Simulation summary

Ir2 Rh1(001) (space group #71), 8.1 Å film; DFT-HSE06; density of states within about 0.2 eV of the Fermi level: 0.932 states/eV per atom
Ca1 Mg1 Y1 Zn1(110) (space group #99), 7.6 Å film; HSE12s; density of states within about 0.2 eV of the Fermi level: 0.781 states/eV per atom
Ba1 O6 Ru2 Sr1 (space group #121); DFT-r2SCAN; density of states within about 0.2 eV of the Fermi level: 0.250 states/eV per atom; spin polarisation near the Fermi level: -75.85 %; largest spin moment on one atom: 1.256 μB
Ni2 Pt1 W1(100) (space group #119), 5.5 Å film; DFT-PBEsol; density of states within about 0.2 eV of the Fermi level: 1.025 states/eV per atom
Co1 Ge1 Zr1(010) (space group #62), 3.9 Å film; WC; density of states within about 0.2 eV of the Fermi level: 1.085 states/eV per atom
Au1 Ca1 Sr2(010) (space group #62), 10.3 Å film; DFT-PBEsol; density of states within about 0.2 eV of the Fermi level: 0.933 states/eV per atom
Hf1 S3 Te3 Zr2 (space group #1); r2SCAN+D3(BJ); density of states within about 0.2 eV of the Fermi level: 0.104 states/eV per atom
Cu1 Ti3 Zn2 (space group #123); DFT-HSE06; density of states within about 0.2 eV of the Fermi level: 0.767 states/eV per atom
Pt1 U1(001) (space group #63), 4.0 Å film; DFT (LDA); density of states within about 0.2 eV of the Fermi level: 3.175 states/eV per atom; spin polarisation near the Fermi level: 49.33 %; largest spin moment on one atom: 1.530 μB
Al1 Ca1 Pt2 Sc1 (space group #119); r2SCAN+SOC; density of states within about 0.2 eV of the Fermi level: 0.473 states/eV per atom
Pd4AuIn (space group C2/m), (100) surface, 4.2 Å film; DFT (LDA); density of states within about 0.2 eV of the Fermi level: 0.824 states/eV per atom
Co2 Sc3 Si4(010) (space group #12), 7.8 Å film; DFT (LDA); density of states within about 0.2 eV of the Fermi level: 0.916 states/eV per atom
Ag1 Pd1 Sn4(101) (space group #123), 15.1 Å film; HISS; density of states within about 0.2 eV of the Fermi level: 0.396 states/eV per atom
Heusler ScPt2In(110), 4.6 Å film; DFT-HSE06 (remark: doubtful); density of states within about 0.2 eV of the Fermi level: 0.430 states/eV per atom
C1 Ca2 Ga1 Ni2(100) (space group #71), 8.0 Å film; r2SCAN+rVV10; density of states within about 0.2 eV of the Fermi level: 0.686 states/eV per atom
Si1 Ta1 Zr1, (001) slab, about 7 Å thick (on the ordered crystal's own axes), with Ti for the outermost Zr; mBEEF; density of states within about 0.2 eV of the Fermi level: 0.706 states/eV per atom